{"formula": "Hg1 I2", "sg": "I41/amd", "xc": "r2SCAN+D3(BJ)", "mh* (harmonic average over directions) [m0]": 0.572, "observed": "Hg1 I2 (phase not stated): hole mass 1.55 m_e (along c, polaron mass, at 5 K or lower, cyclotron resonance)"}
{"formula": "Ba2 Ca1 Cd1 Se8 Ti2", "sg": "Pm", "xc": "v2-sregTM", "remark": "doubtful", "mh* (harmonic average over directions) [m0]": 1.141}
{"formula": "Al2 Ba1 S4", "sg": "I422", "xc": "PBEsol+D3(BJ)", "mh* (harmonic average over directions) [m0]": 1.635}
{"formula": "anti-Ruddlesden-Popper Sr4Sb2O", "sg": "I4/mmm", "xc": "r2SCAN", "mh* (harmonic average over directions) [m0]": 0.316}
{"formula": "Fr2 Mg1 Se2", "sg": "Ibam", "xc": "PBEsol", "mh* (harmonic average over directions) [m0]": 1.214}
{"formula": "Cd1 Pb2 S3", "sg": "Immm", "xc": "LAK", "mh* (harmonic average over directions) [m0]": 0.351}
{"formula": "Al1 Bi4 Ga3 O12", "sg": "P2", "xc": "PBEsol", "mh* (harmonic average over directions) [m0]": 1.340, "excess enthalpy over a mechanical mixture of Pcca BiGaO3 and Pcca BiAlO3 [meV/atom]": 1.581}
{"formula": "Ba2 Bi2 S1 Sr2", "sg": "I4/mmm", "xc": "HSE06", "mh* (harmonic average over directions) [m0]": 0.468}
{"formula": "Al1 Mg2 Na1 S4", "sg": "I-42m", "xc": "vdW-DF2", "remark": "doubtful", "mh* (harmonic average over directions) [m0]": 2.190}
{"formula": "Hf1 Se3 Sn1", "sg": "P21/m", "xc": "TASK", "mh* (harmonic average over directions) [m0]": 0.359}
{"formula": "Ge1 In2 O7 Sn1", "sg": "Cm", "xc": "PBEsol", "mh* (harmonic average over directions) [m0]": 2.082, "excess enthalpy over a mechanical mixture of C2/m In2Ge2O7 and C2/m In2Sn2O7 [meV/atom]": -6.768}
{"formula": "Ca2MoO5", "sg": "C2", "xc": "r2SCAN", "remark": "doubtful", "mh* (harmonic average over directions) [m0]": 2.460}
{"formula": "Cd1 Cl6 Rb2 Sn1", "sg": "R-3", "xc": "LDA", "mh* (harmonic average over directions) [m0]": 0.710}
{"formula": "HgZnS2", "sg": "Pmc21", "xc": "r2SCAN", "mh* (harmonic average over directions) [m0]": 0.308}
{"formula": "CsSnBiI6", "sg": "P-31c", "xc": "PBEsol", "mh* (harmonic average over directions) [m0]": 6.183}
{"formula": "F8 Mo1 O8 W3", "sg": "Imm2", "xc": "r2SCAN+rVV10", "remark": "doubtful", "mh* (harmonic average over directions) [m0]": 1.684}